Computed values

optB88-vdW gives C₂₂H₁₂N₂O₂S (P1̄) (under an applied pressure of 3 GPa) (remark: doubtful) a me* of 3.98 mₑ.